Calculated properties

Crystal	System	Theory	Remark	EB(C 1s) (adsorbate-free surface E_vac = 0, calibrated to one experimental line) [eV]
HfO₂ (amorphous, bare surface)	C atom (bonded to 3 H and O) of intact adsorbed MeOH, coverage 0.84 per nm²	r2SCAN ΔSCF on r2SCAN+rVV10 geometries	its lab check passed, but had no case like this; one small patch, and a learned potential made the glass; at best metastable, as a reacted form is lower	292.16